Task: estimate the HSE06 result for Rb4KH5 (R-3m).
Answer: computed VBM–CBM gap 3.98 eV

Q: What does PBEsol give for Sr2In2Si2PN5 (P1)?
A: The computed VBM–CBM gap is 1.52 eV.

Q: What does GFN1-xTB (tight binding) give for 3R-WS2 (R3m) (+1% uniaxial strain along [11-20]) (remark: doubtful: it relaxed to a cell whose proportions differ from the given one's by over 8%)?
A: The ΔE vs. the undeformed cell is 1.014 meV per atom and the uniaxial tensile stress (negative in compression) is 1.897 GPa.

Task: estimate the SCAN+rVV10 result for Ba2Cd3Ge (R-3m).
Answer: volume 27.6 A^3/atom

Task: estimate the r2SCAN result for Au5Ni (P4/mmm).
Answer: mass per unit volume 17.69 g cm⁻³, average nearest-neighbor distance 2.772 Å, lattice parameter a 2.914 Å, c lattice constant 11.53 Å and average nearest-neighbor distance at the 12-coordinate Ni site 2.725 Å

Task: estimate the r2SCAN result for Sc5Ir (C2/m).
Answer: mean density of states in a window of roughly ±0.2 eV centred on EF 1.147 states/eV per atom

Q: What does MACE-MPA-0 (machine-learned potential) give for Zr6C2N (P-31m)?
A: The formation energy per atom is -0.85 eV per atom.

Q: What does MACE-MPA-0 (machine-learned potential) give for SrIrNiP2 (I-4m2)?
A: The K0 is 71 GPa.

Q: What does HSE06 give for In2SnS5 (P1) (remark: doubtful: it includes the strain energy of another functional's geometry)?
A: The formation energy per atom is -0.48 eV per atom.

Q: What does HSE06 give for Be3CdSeTe3 (R3m) (remark: doubtful: it includes the strain energy of another functional's geometry)?
A: The formation energy per atom is -0.50 eV per atom.

Q: What does PET-OMat-S (machine-learned potential) give for BaLi4As2 (R-3m)?
A: The volume is 20.9 A^3/atom.

Task: estimate the PBEsol result for Zr3InN (Pm-3m).
Answer: K0 150 GPa